| Crystal | Symmetry | Method | net spin moment [μB/atom] |
|---|---|---|---|
| HNTi2 | R-3m | r2SCAN | 0.00 |
| LiRu3Ti2 | P-3m1 | r2SCAN | 0.00 |
| Th2N2ClF | P4/nmm | r2SCAN+rVV10 | 0.00 |
| PbSiTe3 | Cmc21 | r2SCAN+rVV10 | 0.00 |
| F3HgK | R3c | optB86b-vdW | 0.00 |
| ordered Cs0.6Na0.4H | I4/mmm | r2SCAN+rVV10 | 0.00 |
| CoMoP4Tc | Cm | r2SCAN | 0.00 |
| Li4O5W | I4 | HSE06 | 0.00 |
| ordered CuI0.5Br0.5 | Pnma | r2SCAN+D4 | 0.00 |
| ordered In0.5Al0.5Te | I4/mcm | rev-vdW-DF2 | 0.00 |
| BKSe2 | Fddd | r2SCAN+rVV10 | 0.00 |
| BrCl3 | P21 | HSE06+D3 | 0.00 |
| Ta7Bi | Pm-3 | r2SCAN | 0.00 |
| Li10PbSi2O10 | C2/m | r2SCAN | 0.00 |
| Ta2RuPd2 | Immm | PBE | 0.00 |
| Tl2BrF | I4/mcm | rev-vdW-DF2 | 0.00 |